First-principles data

parallel bilayer of CdI2-type ZnCl2 on PtS2 midway between AbC AbC and AbC BcA stacking, sites lettered from the bottom, anions in capitals, strained to a common lattice
functional: DFT-LDA
remark: not checked against measurements
ΔE relative to AbC AbC stacking: 12.32 meV per unit cell
vertical distance between the nearest atomic planes of adjacent layers: 3.057 Å
electrostatic potential difference (vacuum above minus vacuum below): 177.8 mV